CrAl3 in I4/mmm, tetragonal, uniaxial [001] strain of +1% by HSE06 (remark: not the ground state) -> computed VBM–CBM gap 0.00 eV
BiF3 in P63/mmc, hexagonal, external pressure of 10 GPa by HSE06 -> computed VBM–CBM gap 7.05 eV
SrCa2MoN4 in Pmn21, orthorhombic by HSE06 -> computed VBM–CBM gap 3.71 eV
Ag5FCl4 in I4/mmm, tetragonal by r2SCAN -> computed VBM–CBM gap 0.80 eV
BaLa2MnS5 in I4/mcm, tetragonal, magnetic moments reversed on every other (101) plane by PBEsol -> computed VBM–CBM gap 0.84 eV
MoNi7 in P-6m2, hexagonal by HSE06 -> computed VBM–CBM gap 0.00 eV
Mn4Rh4CoIr3Si4 in P-43m, cubic by SCAN+rVV10 -> computed VBM–CBM gap 0.00 eV
WMo2Se4Te2 in P3m1, trigonal by HSE06 -> computed VBM–CBM gap 0.94 eV
chalcopyrite ZnSiP2 by optB88-vdW -> computed VBM–CBM gap 1.44 eV; vs measured: band gap = 2.1 eV (chalcopyrite)
AgTi4 in R-3m, on the lattice of AgAl4 by HSE06 -> computed VBM–CBM gap 0.00 eV
ordered Cd0.1Hg0.1Zn0.8Se0.6Te0.4 in C2, monoclinic by r2SCANh -> computed VBM–CBM gap 1.51 eV
HgMoO4 in I41/a, tetragonal by HSE06 -> computed VBM–CBM gap 2.90 eV
Ni3Sb2 in Ibam, orthorhombic, lattice fixed to that of Pd3Sb2 by HSE06 -> computed VBM–CBM gap 0.00 eV
Pd4Co4Si3Ge in I4mm, on the lattice of Pd4Pt4Si3Ge by HISS -> computed VBM–CBM gap 0.00 eV
ordered Mg0.5Zn0.5Pt3 in Fm-3m, cubic, (111)-plane biaxial strain: -0.8% by BEEF-vdW -> computed VBM–CBM gap 0.00 eV
thortveitite (Sc2Si2O7) by HLE17 -> computed VBM–CBM gap 4.53 eV